Simulation summary

Q: What does r²SCAN+rVV10 give for the reaction GaCl3(g) → GaCl2* + Cl* (dissociative adsorption; GaCl2 goes to the In adatom and Cl to the N rest atom) at an adatom and the nearest rest atom (bare In and bare N) on InN(0001̄)-(2×2)-In_ad, clean surface (1.30 nm² surface cell)?
A: The Bader partial charge of the reacting nitrogen atom at the transition state is -1.10 e, the Bader partial charge of the reacting indium atom at the transition state is 1.07 e, the Bader partial charge of the reacting gallium atom at the transition state is 1.16 e and the Bader partial charge of the reacting chlorine atom at the transition state is -0.38 e.

Q: What does r²SCAN+rVV10 give for the reaction NMe2* → MeN=CH2* + H* (ligand's decomposition on a metal; following HNMe2 → NMe2* + H) on Ta(110) surface, no adsorbates or surface termination groups (1.23 nm² surface cell) (remark: the saddle may be that of another motion; the starting surface has a lower form)?
A: The Bader partial charge of the reacting nitrogen atom at the transition state is -1.28 e, the Bader partial charge of the reacting carbon atom at the transition state is 0.24 e and the Bader partial charge of the reacting hydrogen atom at the transition state is -0.12 e.

Task: estimate the r²SCAN+rVV10 result for the reaction NH2* → NH* + H* (ligand's decomposition on a metal; following NH3 → NH2* + H) on bare W(110) (1.13 nm² cell).
Answer: Bader partial charge of the reacting nitrogen atom at the transition state -1.37 e and Bader partial charge of the reacting hydrogen atom at the transition state 0.12 e